Calculated properties

According to HSE06-D3//r²SCAN+rVV10, clean monoclinic HfO2(-111) substrate after Si2Cl6 adsorption (coverage 0.76 per nm², reacted: split into Si2Cl4 (on Hf and O) and 2 × Cl (on Hf), 2 Si-Cl bonds opened) (remark: not checked against measurements; other products may be lower) has an energy change on reactive adsorption of the gas-phase molecule (negative if exothermic) of -4.55 eV.